r2SCAN predicts that a (110)-oriented Zr4WZn3 surface (No. 123) (4.7 Å thick film) has a calculated band gap of 0.0 eV.
B3PW91 gives RbZnAuTe2 (No. 67) a calculated band gap of 2.6 eV.
TASK predicts that Zr3S3Se2Te (Cm) has a calculated band gap of 0.6 eV.
HSE06 predicts that a slab cut parallel to the (311) plane of YbAl3 (slab thickness of about 8 Å) has a calculated band gap of 0.0 eV.